Calculations on AlH(CH3)2 adsorbed on Al/Sc-terminated Al3Sc(111) precovered with 8.6 CH3 per nm² (1.16 nm² cell) with r2SCAN+rVV10//rev-vdW-DF2 (remark: a rough estimate, and no saddle; the path's top lies elsewhere) yield an energy to press the molecule through the layer, relative to the gas of 0.41 eV.
Calculations on Rh(CH2CHCH2)(CO)2 adsorbed on a MnP-type RhSi(011) slab (axes b < a < c), Si-terminated and precovered with 7.6 Cl per nm² (periodic surface cell of 1.58 square nanometres) with RPBE//rev-vdW-DF2 (remark: a rough estimate, and no saddle) yield an energy to press the molecule through the layer, relative to the gas of 2.24 eV.
Calculations on TiBr4/Al3Ti(110) (Al termination, CH3 precoverage 7.1 nm⁻²) (periodic surface cell of 1.4 square nanometres) with optB88-vdW//rev-vdW-DF2 (remark: the layer has a lower arrangement that the search missed; the search may have missed a lower arrangement of the layer; the layer is metastable; a rough estimate, and no saddle) yield an energy to press the molecule through the layer, relative to the gas of 1.14 eV.